## ordered Hf0.5Zr0.5O2 [Pc, no. 7], V_Hf-V_O associate, polar orthorhombic phase, Hf and Zr in alternate (001) planes, charge -3, spin 1/2, on the O site with 2 Hf and 1 Zr at a mean 2.11 Å, about C1 symmetry, nucleus: Zr with 7 O at 2.04 to 2.28 Å, 3.55 Å from the atom with the most spin
DD-PBE0 on HSE06 geometries results
remark: hardly checked against measurements for such a metal; the orbital term is left out, and may be large; the isotropic part lacks core polarization
axial hyperfine parameter b of ⁹¹Zr (defined by A∥ = a + 2b): 0.73 MHz

## amorphous InGaZnO4 with 6.9 OH groups/nm², surface Ga atom (bonded to 4 O, and to N of the adsorbate; 0.7 Å below the adsorbate-free surface's top heavy atom) beside reacted ZrCp(NMe2)3 (turned into C11H24N3Zr (with H from the slab, on Ga and O)), coverage 0.86 per nm²
r2SCAN+rVV10 results
remark: one small patch, and a learned potential made the glass; the surface is metastable, as it has a lower form; other products may be lower
minimum Ga–O bond length: 1.86 angstrom
largest bond length d(Ga–O): 2.03 angstrom
d(Ga–N_ads): 2.03 angstrom

## Ni2Al3 [P-3m1, no. 164], randomly distributed substitutional Ni on Al sites, 6.0 per 100 lattice sites, or 10% of the Al sites
DFT (PBEsol) results
atomic RMSD from ideal lattice sites: 0.09 angstrom
largest principal strain against the perfect crystal at equal volume (in any cell, uncertain by up to 2 points): 0.4 %

## AlHCl* → AlH* + Cl* on Rh(111)
harmonic transition-state theory on optB88-vdW//rev-vdW-DF2 results
remark: the same calculation in rev-vdW-DF2 missed its lab check on barriers; a bond is so stretched that an adsorbate may be little more than its pieces; the barrier may be far too high, as the path may not begin at the reactant's lowest pose
log10 k_fwd (s⁻¹) at 200 °C: 2.4
log10 k_fwd (s⁻¹) at 300 °C: 4.1
log10 k_fwd (s⁻¹) at 400 °C: 5.3

## bare TiN(100) surface, reaction [C4H9S]* + ZrCl4 → Cl* + [C4H9S]ZrCl3* at a full inhibitor layer of butanethiol (bound by BuSH → C4H9S* + ½ H2; 5.6 per nm²), less one molecule per cell,, 1.78 nm² cell
rev-vdW-DF2//r2SCAN+rVV10 results
remark: not checked against measurements; other bonds change too; the reference layer relaxed to a lower form
reaction energy from the separated reactants to the separated products: 0.84 eV

## polar orthorhombic (Pca21) Hf0.5Zr0.5O2 with Ti on 12.5% of the cation sites, (111) film at 0% biaxial strain, one quasi-random Hf14Zr14Ti4O64 cell
r2SCAN+rVV10 results
remark: not checked against measurements
a-axis lattice constant: 5.240 angstrom
cell parameter b: 4.991 angstrom
c-axis length: 5.036 angstrom

## AlH3(N(CH3)3)* on Al-terminated RuAl(100)
r2SCAN+rVV10//rev-vdW-DF2 results
remark: the same calculation in rev-vdW-DF2 missed its lab check on binding energies
harmonic Gibbs free energy of adsorption at 10 Pa and 200 °C: -0.91 eV
harmonic Gibbs free energy of adsorption at 10 Pa and 300 °C: -0.62 eV
harmonic Gibbs free energy of adsorption at 10 Pa and 400 °C: -0.34 eV

## wurtzite GaN with 16.7% Y on the cation sublattice, stress-free, one quasi-random Ga40Y8N48 cell, single domain
r2SCAN+rVV10 results
clamped-ion term e33^(0): -0.86 C m⁻²
ionic contribution to the piezoelectric coefficient e33: 2.22 C m⁻²
unrelaxed-ion elastic constant C33: 388 GPa

## wurtzite ZnO [P63mc, no. 186], Li_Zn-N_O associate, charge -1, C3v symmetry, local vibrational mode: the highest of 4, 2-fold degenerate
RPBE at r2SCAN's lattice results
remark: its lab check passed, but had no case like this
harmonic vibrational wavenumber: 622 cm-1

## SiO2 on the Si3N4 substrate, Si atom (bonded to 3 O at 1.61 to 1.63 Å and 1 Si at 2.63 Å; 1.5 Å from the defect's centre; 3.4 Å into the amorphous SiO2 from the interface) at an O vacancy (charge 0; 2.7 Å into the amorphous SiO2 from the interface) in a stack
HSE06 ΔSCF results
remark: atoms' shifts narrowly missed their lab check; one small model of the interface; the frozen core made Si's shifts 12% too large in test molecules; includes this model's interface dipole
Si 2p core-electron binding energy shift (ΔCEBE), zeroed at the interior average of the amorphous Si3N4 film without the defect: 0.78 eV

## BaZrO3 perovskite, (001) film at +2% biaxial strain, space group Fmmm, pseudocubic axes a ≤ b, single domain at 0 K and fixed strain
DFT (PBEsol) results
remark: not checked against measurements; its symmetry isn't settled
large-signal ε_r (E ⊥ film plane, ±1 MV/cm): 45.3
induced polarization along the film normal at E = 1 MV/cm: 3.92 μC/cm2
energy-storage density W at 1 MV/cm normal to the film: 1.95 J/cm³

## an antiparallel bilayer of HfS2 in AbC AcB stacking, sites lettered from the bottom, anions in capitals, in an applied vertical field D/ε0, positive upward, atoms held fixed, steps are vacuum above minus below, without the applied field's own drop
DFT-LDA results
remark: not checked against measurements
Δφ (D/ε_0 = -2 V/nm): -1837.2 mV
Δφ (D/ε_0 = -1 V/nm): -883.5 mV
Δφ (D/ε_0 = -0.4 V/nm): -311.3 mV
Δφ (D/ε_0 = 0 V/nm): 70.1 mV
Δφ (D/ε_0 = 0.4 V/nm): 451.7 mV
Δφ (D/ε_0 = 1 V/nm): 1024.0 mV

## C atom adsorbed on the Al/Ni-terminated (110) surface of NiAl
rev-vdW-DF2 results
q_Bader(ads): -1.85 e
adsorbate-induced work function change, one adsorbate per 0.94 nm²: -0.02 eV
highest harmonic wavenumber of the adsorbate: 730 cm-1

## amorphous oxide of In and Zn in the atomic ratio 1:3, Zn atom (bonded to 5 O; 3.12 Å from the defect) at an O vacancy holding two H (charge 0; as two H on metals; the missing O was bonded to 1 In and 3 Zn; nearest metals Zn at 1.9 Å, Zn at 2.1 Å, Zn at 2.2 Å, In at 2.3 Å and Zn at 3.0 Å)
HSE06 on r2SCAN geometries results
remark: such values missed their lab check; a learned potential made the glass
nuclear quadrupole coupling constant C_Q of ⁶⁷Zn: 35.7 MHz

## gaseous WOBr, name: bromooxotungsten
ωB97X-D3(BJ) results
tungsten–oxygen distance: 1.684 angstrom
tungsten–bromine distance: 2.440 angstrom
θ(Br–W–O): 139 °

## host-network oxygen near the interface of a-InGaZnO4 covered by a-Al2O3, 2.4 Å into the amorphous InGaZnO4 from interface 1, total charge +1, reaction: O-H → H on another O, sought towards the channel's middle
HSE06 hybrid DFT results
remark: one path at one site in one model; may include a change elsewhere in the stack; not checked against measurements
forward energy barrier: 0.21 eV